| Formula | Symmetry | System | Method | Remark | Result |
|---|---|---|---|---|---|
| Hg5Se3Te2 | C2/m | - | GAM | - | mean density of states in a window of roughly ±0.2 eV centred on EF 0.433 states/eV per atom |
| ZrAuZnSn | Pmmm | - | PBEsol | - | mean density of states in a window of roughly ±0.2 eV centred on EF 0.353 states/eV per atom; mean carrier speed at the Fermi energy 6.240 10⁵ m/s; isotropic shear modulus μ (Hill approximation) 53.74 GPa; modulus of elasticity (Hill average) 140.5 GPa; direction-averaged Drude plasma frequency 4.726 eV; ⟨ρλ⟩ (orientational average) 15.94 10⁻¹⁶ Ω m² |
| RhPt3 | I4/mmm | - | r2SCAN+rVV10 | - | mean density of states in a window of roughly ±0.2 eV centred on EF 1.788 states/eV per atom; mean carrier speed at the Fermi energy 3.604 10⁵ m/s |
| NbRh2Zn | I4/mmm | - | r²SCAN | - | mean density of states in a window of roughly ±0.2 eV centred on EF 0.351 states/eV per atom; mean carrier speed at the Fermi energy 5.924 10⁵ m/s |
| AlZrCN | R3m | - | OFR2 | - | mean density of states in a window of roughly ±0.2 eV centred on EF 0.040 states/eV per atom |
| Ti2FeIr2PdAl2 | P-4m2 | +2% biaxial strain in the (001) plane | WC | - | mean density of states in a window of roughly ±0.2 eV centred on EF 0.520 states/eV per atom; spin polarization around the Fermi energy 40.07 %; largest single-site spin moment (m_max) 0.809 Bohr magnetons |
| Y2Fe4Si3Ge | Amm2 | -1.2% biaxial strain in the (001) plane | WC | - | mean density of states in a window of roughly ±0.2 eV centred on EF 0.916 states/eV per atom |
| Co3Ga2Al | P4/mmm | - | r²SCAN | - | mean density of states in a window of roughly ±0.2 eV centred on EF 0.539 states/eV per atom; isotropic shear modulus μ (Hill approximation) 106.6 GPa; modulus of elasticity (Hill average) 271.8 GPa; elastic stiffness constant C11 296.4 GPa; elastic stiffness constant C12 155.3 GPa; elastic stiffness constant C13 152.8 GPa |
| NiPt3 | Pmmm | on the lattice of NiCu3 | r2SCAN+rVV10 | - | mean density of states in a window of roughly ±0.2 eV centred on EF 1.277 states/eV per atom |
| CoPt8 | I4/mmm | at 5 GPa | r²SCAN | doubtful: two programs disagree under PBEsol | mean density of states in a window of roughly ±0.2 eV centred on EF 1.018 states/eV per atom |
| BaAuZn2Sn | I4mm | - | HISS | - | mean density of states in a window of roughly ±0.2 eV centred on EF 0.313 states/eV per atom |
| BaIrNiAu | R3m | - | r²SCAN | - | mean density of states in a window of roughly ±0.2 eV centred on EF 0.538 states/eV per atom; mean carrier speed at the Fermi energy 3.652 10⁵ m/s; direction-averaged Drude plasma frequency 3.218 eV; intraband plasma frequency ωp (E ∥ ab) 3.756 eV; unscreened plasma frequency along c 1.685 eV; ⟨ρλ⟩ (orientational average) 20.50 10⁻¹⁶ Ω m² |
| MgCrO2 | P4/mmm | - | r2SCAN+rVV10 | not the ground state | mean density of states in a window of roughly ±0.2 eV centred on EF 0.207 states/eV per atom; mean carrier speed at the Fermi energy 4.707 10⁵ m/s; spin polarization around the Fermi energy 91.37 %; largest single-site spin moment (m_max) 3.779 Bohr magnetons |
| Ba2PdLi | R3m | on the lattice of Ba2NiLi | AM05 | - | mean density of states in a window of roughly ±0.2 eV centred on EF 0.965 states/eV per atom; mean carrier speed at the Fermi energy 2.758 10⁵ m/s |
| Ni5InTe | P4/mmm | - | vdW-DF-C09 | - | mean density of states in a window of roughly ±0.2 eV centred on EF 0.604 states/eV per atom |
| LaCu2B2C | I4/mmm | on the lattice of LaIr2B2C | r2SCAN+SOC | - | mean density of states in a window of roughly ±0.2 eV centred on EF 0.425 states/eV per atom |
| HfMo3N4 | Pm-3m | - | r2SCAN+D3(BJ) | - | mean density of states in a window of roughly ±0.2 eV centred on EF 0.726 states/eV per atom |
| Hg4SiGe3 | Pmm2 | - | r²SCAN | - | mean density of states in a window of roughly ±0.2 eV centred on EF 0.478 states/eV per atom |
| YAgAl | P-62m | - | OFR2 | - | mean density of states in a window of roughly ±0.2 eV centred on EF 0.592 states/eV per atom |
| RuPt | P-3m1 | on the lattice of RuNi | LDA | - | mean density of states in a window of roughly ±0.2 eV centred on EF 1.029 states/eV per atom; mean carrier speed at the Fermi energy 4.334 10⁵ m/s |
| NiWTe | P3m1 | - | BEEF-vdW | - | mean density of states in a window of roughly ±0.2 eV centred on EF 0.797 states/eV per atom; mean carrier speed at the Fermi energy 2.560 10⁵ m/s; isotropic shear modulus μ (Hill approximation) 35.35 GPa; modulus of elasticity (Hill average) 94.30 GPa; elastic stiffness constant C11 160.8 GPa; elastic stiffness constant C12 53.26 GPa |
| LaRh2Si2N | I4/mmm | +1.5% biaxial strain in the (100) plane | PBEsol | - | mean density of states in a window of roughly ±0.2 eV centred on EF 0.398 states/eV per atom; E(ε) − E(0) 5.888 meV atom⁻¹; direction-averaged in-plane stress σip (positive for tension) 3.996 GPa |
| Hf2ZrSeTe5 | P3m1 | at 6 GPa | SCAN+rVV10 | - | mean density of states in a window of roughly ±0.2 eV centred on EF 0.273 states/eV per atom |
| La3GaO | Pm-3m | - | HSE06 | - | mean density of states in a window of roughly ±0.2 eV centred on EF 0.391 states/eV per atom; isotropic shear modulus μ (Hill approximation) 42.27 GPa; modulus of elasticity (Hill average) 106.2 GPa; elastic stiffness constant C11 139.1 GPa; elastic stiffness constant C12 39.46 GPa; elastic stiffness constant C44 37.89 GPa |
| CaF2-type PtGa2 | - | - | MS-B86bl | - | mean density of states in a window of roughly ±0.2 eV centred on EF 0.369 states/eV per atom; mean carrier speed at the Fermi energy 10.86 10⁵ m/s; direction-averaged Drude plasma frequency 8.324 eV; ⟨ρλ⟩ (orientational average) 8.099 10⁻¹⁶ Ω m² |
| TiNiSi4 | P4/mmm | - | r²SCAN | - | mean density of states in a window of roughly ±0.2 eV centred on EF 0.353 states/eV per atom; direction-averaged Drude plasma frequency 3.938 eV; intraband plasma frequency ωp (E ∥ ab) 3.847 eV; unscreened plasma frequency along c 4.114 eV; ⟨ρλ⟩ (orientational average) 16.54 10⁻¹⁶ Ω m²; (ρλ)_ab 18.08 10⁻¹⁶ Ω m² |
| Y2NiAg | Amm2 | - | r2SCAN-L | - | mean density of states in a window of roughly ±0.2 eV centred on EF 0.691 states/eV per atom; mean carrier speed at the Fermi energy 3.851 10⁵ m/s |
| In2SiSTe2 | P3m1 | - | r2SCAN+rVV10 | - | mean density of states in a window of roughly ±0.2 eV centred on EF 0.231 states/eV per atom |
| HfNb2VC4 | P4/mmm | - | r²SCAN | - | mean density of states in a window of roughly ±0.2 eV centred on EF 0.418 states/eV per atom |
| La2ZnGa3Al4 | P-4m2 | - | vdW-DF3-opt1 | - | mean density of states in a window of roughly ±0.2 eV centred on EF 0.425 states/eV per atom |
| FeIn | P4/mmm | - | r²SCAN | doubtful: it relaxed to a cell whose proportions differ from the given one's by over 8% | mean density of states in a window of roughly ±0.2 eV centred on EF 0.639 states/eV per atom; mean carrier speed at the Fermi energy 4.143 10⁵ m/s; spin polarization around the Fermi energy -61.86 %; largest single-site spin moment (m_max) 2.683 Bohr magnetons |
| Ga5P4Bi | R3m | - | r2SCAN+SOC | - | mean density of states in a window of roughly ±0.2 eV centred on EF 0.107 states/eV per atom |